Cu11Au7Si2 (Cm), (001) surface, slab: large by the study of adsorption in BEEF-vdW (on RPBE's structures) -> σ_BEEF-vdW(ΔE_ads(H)) 0.13 eV, σ_BEEF-vdW(ΔE_ads(O)) 0.28 eV, Bayesian error estimate (BEEF-vdW) for the difference in hydrogen and oxygen adsorption energies 0.20 eV
Ni₃IrS₈(0001) surface (P3̄m1), slab: large by the study of adsorption in BEEF-vdW (on RPBE's structures) -> σ_BEEF-vdW(ΔE_ads(H)) 0.10 eV, σ_BEEF-vdW(ΔE_ads(S)) 0.08 eV, Bayesian error estimate (BEEF-vdW) for the difference in hydrogen and sulfur adsorption energies 0.09 eV
ordered Ta₀.₅Nb₀.₅S₂(0001) surface (P6̄m2), slab: large by the study of adsorption in BEEF-vdW (on RPBE's structures) -> σ_BEEF-vdW(ΔE_ads(H)) 0.13 eV
Ti₂CN(100) surface (Fd3̄m) by the study of adsorption in BEEF-vdW (on RPBE's structures) -> σ_BEEF-vdW(ΔE_ads(H)) 0.11 eV
ordered Ta₀.₅Nb₀.₅Si₂(001) surface (Amm2) by the study of adsorption in BEEF-vdW (on RPBE's structures) -> σ_BEEF-vdW(ΔE_ads(H)) 0.09 eV
Ru₄AlGe₃(100) surface (Pmmm) by the study of adsorption in BEEF-vdW (on RPBE's structures) -> σ_BEEF-vdW(ΔE_ads(H)) 0.10 eV, σ_BEEF-vdW(ΔE_ads(S)) 0.16 eV, Bayesian error estimate (BEEF-vdW) for the difference in hydrogen and sulfur adsorption energies 0.17 eV
Nb₂SiP₃(001) surface (P4̄m2), slab: large by the study of adsorption in BEEF-vdW (on RPBE's structures) -> σ_BEEF-vdW(ΔE_ads(H)) 0.06 eV
Pd16B3 (C2/c), (001) surface by the study of adsorption in BEEF-vdW (on RPBE's structures) -> σ_BEEF-vdW(ΔE_ads(H)) 0.10 eV, σ_BEEF-vdW(ΔE_ads(S)) 0.25 eV, Bayesian error estimate (BEEF-vdW) for the difference in hydrogen and sulfur adsorption energies 0.22 eV
Sc₁₀Zr₅Ru₁₀Ag₉Al(001) surface (I4), slab: large by the study of adsorption in BEEF-vdW (on RPBE's structures) -> σ_BEEF-vdW(ΔE_ads(H)) 0.13 eV, BEEF-vdW ensemble spread in ΔE_ads(CO) 0.11 eV, σ_BEEF-vdW(ΔE_ads(H) − ΔE_ads(CO)) 0.12 eV
Mg2Hf2C (P-3m1), (0001) surface, slab: large by the study of adsorption in BEEF-vdW (on RPBE's structures) -> σ_BEEF-vdW(ΔE_ads(H)) 0.16 eV
Cr₅Se₈(100) surface (C2/m), slab: large by the study of adsorption in BEEF-vdW (on RPBE's structures) -> σ_BEEF-vdW(ΔE_ads(H)) 0.09 eV, BEEF-vdW ensemble spread in ΔE_ads(OH) 0.16 eV, σ_BEEF-vdW(ΔE_ads(H) − ΔE_ads(OH)) 0.12 eV
Ti₃Ga₂Sn(100) surface (Immm), slab: large by the study of adsorption in BEEF-vdW (on RPBE's structures) -> σ_BEEF-vdW(ΔE_ads(H)) 0.07 eV, σ_BEEF-vdW(ΔE_ads(N)) 0.25 eV, Bayesian error estimate (BEEF-vdW) for the difference in hydrogen and nitrogen adsorption energies 0.21 eV
Nb₁₀O₂₃(001) surface (P1̄), slab: large by the study of adsorption in BEEF-vdW (on RPBE's structures) -> σ_BEEF-vdW(ΔE_ads(H)) 0.10 eV
RhOs₃Te₈(101̄1) surface (R3̄), slab: large by the study of adsorption in BEEF-vdW (on RPBE's structures) -> σ_BEEF-vdW(ΔE_ads(H)) 0.08 eV, σ_BEEF-vdW(ΔE_ads(O)) 0.28 eV, Bayesian error estimate (BEEF-vdW) for the difference in hydrogen and oxygen adsorption energies 0.26 eV
Ti₂BN(010) surface (Cmcm), slab: large by the study of adsorption in BEEF-vdW (on RPBE's structures) -> σ_BEEF-vdW(ΔE_ads(H)) 0.09 eV
Heusler Co₂TiGe(110) surface, slab: large by the study of adsorption in BEEF-vdW (on RPBE's structures) -> σ_BEEF-vdW(ΔE_ads(H)) 0.06 eV, σ_BEEF-vdW(ΔE_ads(N)) 0.26 eV, Bayesian error estimate (BEEF-vdW) for the difference in hydrogen and nitrogen adsorption energies 0.24 eV